Simulation summary

## SiO2 on pseudomorphic Si0.5Ge0.5(001) with the in-plane lattice constant of Si, Si dangling bond (backed by two Si and one Ge, a centre of the Pb family) with added H near the interface, within Si0.5Ge0.5, 0.9 Å from interface no. 1
HSE results
remark: one site in one model; shallow levels aren't counted; a lower structure may be missing
equilibrium defect charge state across the full band gap of Si0.5Ge0.5: 0.00 e